{"formula": "RbPbBiFe2S6", "sg": "C2/m", "xc": "r2SCAN", "energy of formation [eV per atom]": -0.66}